loss of H⁺ and H2O from [Zr(C2H5NO2)(OH)2(H2O)4]²⁺ to give [Zr(C2H4NO2)(OH)2(H2O)3]⁺ in aqueous solution, ligand, in any protonation state: glycinate; r2SCAN-D4/SMD//B3LYP-D4 with 12 explicit outer waters (remark: the same calculation in ωB97M-V/SMD missed its lab check; the method's mean absolute error on like measurements is 2.6 log units); pKa value at 25 °C: -2.0
4H-SiC(11-20) with 1.9 Br per nm² adsorbed onto the initially bare surface, 1.07 nm² cell; r2SCAN+rVV10 (remark: this method missed its lab check on level shifts); VBM of the upper half of the slab vs. vacuum: -5.64 eV; LUMO level of the upper half of the slab relative to vacuum: -4.62 eV
cleavage of Si2H6* into SiH3SiH2* + H* on a δ-Ni2Si(100) slab (cell axes b < a < c) terminated by Ni and pre-covered by 13.4 Si per nm², 1.05 nm² cell; rev-vdW-DF2 (remark: this method missed its lab check on clean surfaces' barriers; the surface itself rearranges; it binds differently on the clean surface); coverage-induced shift of the transition-state energy from its clean-surface value, both relative to the gas phase: 3.02 eV
amorphous Ga-Zn oxide (Ga:Zn = 5:1), O atom (bonded to 2 Ga and 1 Zn at 1.85 to 1.99 Å), defect-free, quenched sample 6; DFT (r2SCAN) (remark: such values missed their lab check; a learned potential made the glass); ¹⁷O quadrupole coupling constant (C_Q): 5.00 MHz; quadrupolar asymmetry: 0.80
HfO2 (Pca21), La on Hf's site next to a vacancy of O, charge 0, spin 1/2, on the O site with 3 Hf at a mean 2.10 Å, about C1 symmetry, nucleus: La with 7 O at 2.30 to 2.82 Å, part of the defect, 3.68 Å from the atom with the most spin; r2SCAN on HSE06 geometries (remark: hardly checked against measurements for such a metal; the electron may be partly the host's own; the isotropic part lacks core polarization); isotropic part of the ¹³⁹La hyperfine tensor: 417 MHz; b(¹³⁹La) (A∥ = a_iso + 2b): 45.1 MHz
OH-terminated α-cristobalite SiO2(101) (4.9 single silanols/nm²), etch step (*NH)2(*O)SiF + HF(g) + NH3(g) → (*NH)(*O)SiF2···*NH2 + NH3(g) (HF adding across the Si-N back bond, with NH3 as the proton's relay; NH in place of two of the site's O neighbours), 1.63 nm² cell; ωB97M-V//r2SCAN+rVV10 with a CCSD(T) cluster correction (remark: not checked against measurements); reaction energy ΔE = E(separated products) − E(separated reactants): -0.45 eV; reaction energy from the separated reactants to the adsorbed products, before desorption: -0.86 eV; product desorption energy: 0.41 eV
reaction chd* → cyclo[CH2CHCHCHCHCH]* + H* on Si/Ti-terminated C54-TiSi2(131) (axes a < b < c), chd: 1,3-cyclohexadiene; rev-vdW-DF2; r(C···H) of the scissile bond in the transition structure: 1.88 Å; ν‡ (magnitude of the imaginary frequency, fixed slab): 114 1/cm; total net Bader charge of the adsorbed species in the TS geometry: -1.31 e; E_ZPE(TS) − E_ZPE(IS): -0.13 eV
fluorinated monoclinic ZrO2(-111), with 18.0 F per nm², reaction Zr* + 4 F* + 2 SiCl4(g) → Zr vacancy + ZrF2Cl2(g) + 2 SiFCl3(g) at a top Zr atom (originally bonded to 6 F; already out on the surface, 6.4 Å from its lattice site), in a rebuilt form of the surface, 1.33 nm² cell; RPBE//r2SCAN+rVV10 (remark: r2SCAN+rVV10 missed its lab check on which materials etch; the surface has many rebuilt forms, and lower ones may exist; the surface is metastable, as it has a lower form); overall reaction energy, normalised to the number of atoms removed: 0.45 eV
near-interface C dangling bond (three C–Si back bonds) in Al2O3/4H-SiC(0001) after Cl addition, 1.0 Å into the 4H-SiC from interface 2, the C face, (000-1), of 4H-SiC against Al2O3; hybrid DFT (HSE06) (remark: one site in one model; the site was built around H, so may be tight; a lower structure may be missing; includes a wider rearrangement of the stack; involves a charge that breaks a bond of the interface's own; not checked against measurements); energy change on passivation with the atomic chemical potential set by Cl2 molecules and the Fermi level at the center of the 4H-SiC bandgap (negative if energy is released): -2.07 eV; passivation energy ΔE_pass with HCl as precursor and 1/2 H2 as by-product (negative = exothermic), EF at midgap of 4H-SiC: -1.09 eV
CH3CH2I* → C2H5* + I* on Ru(0001) precovered with 2.9 CH2CHCH2/nm², 1.02 nm² cell; RPBE//rev-vdW-DF2 (remark: the program warned about an electronic state; any barrier to entering the layer is left out); ETS relative to the gas-phase reactant: 0.44 eV
Ta(110) whose terrace holds 4.9 Cl atoms per nm², etch step *TaOCl + *Cl → TaOCl2(g) (the Ta is an adatom, and takes Cl from the terrace), 1.23 nm² cell; RPBE//r2SCAN+rVV10 (remark: not checked against measurements); ΔE_rxn before desorption of the products: 0.49 eV
reaction ScCp3* → Sc(cyclo[CCHCHCHCH])Cp2* + H* on Al/Sc-terminated Al3Sc(111) precovered with 3.4 C2H5 per nm², 2.03 nm² cell; harmonic transition-state theory on RPBE//rev-vdW-DF2 (remark: the layer rearranges into a higher form than its reference, and a lower one may exist; the surface itself rearranges; may be too fast, as any rise to the separated fragments isn't counted; the reactant is unbound in this method, so this means little); log10 of the rate constant of the forward reaction in s⁻¹ at 200 °C: 0.4; log10 of the rate constant of the forward reaction in s⁻¹ at 300 °C: 2.6; log10 of the rate constant of the forward reaction in s⁻¹ at 400 °C: 4.2